Simulation summary

Formula  Symmetry  Case  Functional  Remark  Result
Sr₂Rh₃Sn  R-3m, no. 166  Bi incorporated on the Sn sublattice, substituted fraction x = 1/4  hybrid DFT (HSE06)  -  substitution energy 0.34 eV
MoSi2-type Ti₂Pd  -  (101) surface plane, slab thickness = 11.8 Å  DFT (PBEsol)  -  WF 3.36 eV
Y₂AuZn  Fm-3m, no. 225  -  DFT (LDA)  doubtful  Fermi-surface average of vF 3.987 10⁵ m/s
Zr4Zn2In5  P2/m  neutral Zr vacancy (13-fold site), 33-atom cell, from the pure elements  DFT (r2SCAN)  -  formation energy 2.17 eV
Ti₃Cr₂C₂N₃  R-3m, no. 166  -  DFT (r2SCAN)  -  near-Fermi-level density of states (DOS, window half-width ≈ 0.4 eV) 0.242 states/eV per atom; spin polarization ratio near the Fermi energy -12.51 %; largest local magnetic moment (spin contribution) 2.347 μ_B
Mg₄ZnGa  P4/mmm, no. 123  (110) surface plane, slab thickness = 11.5 Å  DFT (PBEsol)  -  WF 3.84 eV
TiCu₂Al  P6₃/mmc, no. 194  neutral antisite Ti on the Al sublattice, cell size N_atoms = 32  HSE03  -  near-Fermi-level density of states (DOS, window half-width ≈ 0.4 eV) 0.432 states/eV per atom
Ir₂Ni  I4/mmm, no. 139  -  vdW-DF-cx  -  cell volume per atom 13.0 Å3/atom
HgTl₄S₂  P-1, no. 2  (100) surface plane, slab thickness = 15.5 Å  hybrid DFT (HSE06)  -  ionisation energy 4.58 eV
Cs₂UI₆  Fm-3m, no. 225  -  DFT (r2SCAN)  -  largest local magnetic moment (spin contribution) 2.237 μ_B
Cd₅SSeTe₃  Cm, no. 8  (010) surface plane, slab thickness = 8.9 Å  HISS  -  theoretical VBM–CBM gap 2.58 eV
Sr4MgZnSbAs3  Cm  -  DFT (PBEsol)  -  heat of formation -0.97 eV per atom